Computed values

We ran HSE06 on F on O's site next to P on Si's site in ZrSiO4 (I41/amd) (charge -1, spin 1/2, about C1 symmetry, nucleus: P with 3 O at 1.62 to 1.65 Å, part of the defect, 3.06 Å from the atom with the most spin) (remark: this charge is never the stable one; the isotropic part lacks core polarization) and found that its isotropic ³¹P hyperfine coupling a is 265 MHz and its axial ³¹P hyperfine coupling b (A∥ = a + 2b) is 11.1 MHz.